## MnTe [Cmcm]
DFT-PBEsol results
lattice constant a: 3.931 Å
lattice constant b: 7.347 Å
lattice constant c: 5.893 Å
density: 7.124 g/cm³
mean distance to the nearest neighbour: 2.753 Å
shortest distance from Te to its first shell of neighbours: 2.753 Å
experiment: MnTe (hexagonal, P63/mmc): density 6 g/cm³ (298 K)